We ran hybrid DFT (HSE06) on a V_O+NH defect near the interface of a-SiO2 on β-Ga2O3(-201) (site 1.0 Å deep in the β-Ga2O3 layer from interface 1) (remark: one site in one model; a metastable level; the passivant doesn't stay bonded at the defect; this method missed its lab check) and found that its (+4/+3) charge transition level above the VBM of β-Ga2O3 is 0.52 eV, its (+3/+2) charge transition level above the VBM of β-Ga2O3 is 1.54 eV, its (+2/+1) charge transition level above the VBM of β-Ga2O3 is 0.91 eV and its (+1/0) charge transition level above the VBM of β-Ga2O3 is 1.18 eV.